Calculated properties

We ran DFT (r2SCAN) on a neutral La vacancy in LaPt2Al3 (space group P6/mmm) (36-atom cell) and found that its near-Fermi-level density of states (DOS, window half-width ≈ 0.4 eV) is 0.478 states/eV per atom.

When a neutral missing Ni atom (site 1 of 3) in WNi₇ (space group P-6m2, no. 187) (24-site supercell, μ_W at the W-rich limit) is calculated with hybrid DFT (HSE06) (remark: doubtful: it includes the strain energy of another functional's geometry), the E_form is 1.2 eV.